Computed values

1. PdPtEu<sub>4</sub> (C2/m, no. 12): HSE06 hybrid DFT V/N 37.9 Å³ per atom
2. Al<sub>2</sub>PdPt (Fm-3m, no. 225): HSE06 hybrid DFT average DOS within approximately ±0.2 eV of the Fermi level 0.261 states/eV per atom, mean Fermi velocity ⟨v<sub>F</sub>⟩ 12.24 10⁵ m/s
3. MoSnGe<sub>2</sub> (Pmc2<sub>1</sub>, no. 26): r2SCAN meta-GGA V/N 20.5 Å³ per atom
4. Ga<sub>5</sub>IrTi (P4/mmm, no. 123): PET-OMat-S (machine-learned potential) Voigt–Reuss–Hill shear modulus 37.72 GPa, Young's modulus E in the Hill approximation 100.9 GPa, single-crystal elastic constant C11 166.4 GPa, single-crystal elastic constant C12 58.78 GPa, single-crystal elastic constant C13 80.75 GPa, single-crystal elastic constant C33 159.8 GPa
5. SnPdMgLi (F-43m, no. 216): OFR2 E<sub>f</sub> -0.57 eV atom⁻¹
6. Zn<sub>3</sub>Mg<sub>2</sub>S<sub>4</sub>Se (Imm2, no. 44): PET-MAD-S 1.6 (machine-learned potential) V/N 21.4 Å³ per atom
7. MgZr4Zn (P4/mmm): r²SCAN+SOC E<sub>f</sub> -0.10 eV atom⁻¹
8. InAgSeS (Pm, no. 6): MS0 V/N 26.7 Å³ per atom
9. Au<sub>2</sub>BaSiSe<sub>4</sub> (I222, no. 23): DFT-LDA (remark: doubtful: it includes the strain energy of another functional's geometry) E<sub>f</sub> -0.68 eV atom⁻¹
10. AgAuCdGeTe4 (I-4): SevenNet-l3i5 (machine-learned potential) E<sub>f</sub> -0.18 eV atom⁻¹
11. Sr2HfSnO6 (C2/m): r2SCAN meta-GGA density ρ 7.008 g/cm^3, mean nearest-neighbour distance 2.151 angstrom, length of lattice vector a 9.943 angstrom, lattice parameter b 5.755 angstrom, cell parameter along the c axis 5.781 angstrom, lattice angle β of the conventional cell 125.5 degrees
12. Hf3IrAl3Si2 (P-62m): rVV10 average DOS within approximately ±0.2 eV of the Fermi level 0.629 states/eV per atom